At the WC level, the (110) surface of Au4GeBi2 (space group P21/m) (9.0 Å film) (remark: doubtful: it includes the strain energy of another functional's geometry) shows a surface energy of 0.56 J/m². According to SCAN+rVV10, orthorhombic RaAg2SnS4(0 1 0) surface (space group I222) (14.5 Å film) (remark: doubtful: it includes the strain energy of another functional's geometry) has a surface energy of 0.41 J/m². According to r2SCAN+D3(BJ)-ATM, rhombohedral Ti2AlC(11-20) surface (space group R3m) (4.5 Å film) has a surface energy of 2.78 J/m². At the PBEsol level, the (010) surface of InAu2SnBi (space group C2/m) (8.9 Å film) shows a surface energy of 0.59 J/m². At the r2SCAN+D3(BJ) level, tetragonal Mg8Ga(0 0 1) surface (space group I4/mmm) (8.8 Å film) shows a surface energy of 0.94 J/m². According to SCAN+rVV10, orthorhombic RbTlAu2I4(0 0 1) surface (space group I222) (13.0 Å film) (remark: doubtful: it includes the strain energy of another functional's geometry) has a surface energy of 0.16 J/m². At the r2SCAN level, monoclinic NiAuZn3(0 1 0) surface (space group P21/m) (5.5 Å film) shows a surface energy of 1.40 J/m². At the r2SCAN level, orthorhombic HfNiGe(0 1 0) surface (space group Pnma) (5.7 Å film) shows a surface energy of 2.31 J/m². At the HSE06 level, tetragonal NbNi2Al5(1 0 0) surface (space group I4/mmm) (5.9 Å film) (remark: doubtful: it includes the strain energy of another functional's geometry) shows a surface energy of 1.89 J/m². According to PET-OMat-S (machine-learned potential), the (100) surface of CaMgGa2Al (space group I-4m2) (10.6 Å film) has a surface energy of 0.83 J/m². According to PBEsol, tetragonal SrMg4(1 0 1) surface (space group I4/m) (12.8 Å film) has a surface energy of 0.78 J/m². According to HSE06, cubic RbKMnF6(1 1 0) surface (space group F-43m) (8.8 Å film) has a surface energy of 0.16 J/m².